Calculated properties

Crystal  Symmetry  System  Functional  Result
Ti3TaGa2C2  P3m1, No. 156  -  MS-B86bl  near-Fermi-level density of states (DOS, window half-width ≈ 0.2 eV) 0.365 states/eV per atom
Hg6Zn5CdSe4Te8  Fmm2, No. 42  -  Stillinger-Weber (force field)  compression modulus 50 GPa
Ti3Ag2  I4/mmm, No. 139  -  DFT-r2SCAN  near-Fermi-level density of states (DOS, window half-width ≈ 0.4 eV) 1.036 states/eV per atom
Zr5AgIn4  P4/mmm  (101) surface, 9.2 Å film  DFT-HSE06  theoretical band gap 0.00 eV
Zn2BiSbO6  R-3, No. 148  Zn_Sb^× center, 40-atom cell, chemical potentials of the pure elements  PET-OMAD-S (machine-learned potential)  E_form 4.05 eV
Ca2NH  Fd-3m  -  DFT-r2SCAN  formation energy -0.95 eV atom⁻¹
(110) Ta4Mo5 surface  I4/mmm, No. 139  13.6 Å thin film  DFT-HSE06  theoretical band gap 0.00 eV
Mg2ZnO3  -  slab cut parallel to the (001) plane, thickness ≈ 13 Å, indexed as {100} in the underlying cubic cell, Hg substituted for the outermost Zn  DFT-HSE06  ionisation energy 3.39 eV
(010) La3FeC3 surface  Cmcm, No. 63  10.6 Å thin film  PBEsol+DMFT  largest local d moment surviving at long times in the paramagnet 0.740 μB; largest unscreened (instantaneous) d-shell local moment 1.829 μB; quasiparticle mass enhancement factor m*/m_b 1.397
CoAg2Al2  I4mm  Cd substituting for Al (12-fold site), 1 in 10  PET-OMat-S (machine-learned potential)  ΔE_sub 0.21 eV
Ge15Si  Fmm2, No. 42  Ga_Ge center (site 4 of 5), substituted fraction x = 1/30  DFT-PBEsol  ΔE_sub 0.15 eV
Mg2AuAg  Fm-3m, No. 225  -  HSEsol  theoretical band gap 0.00 eV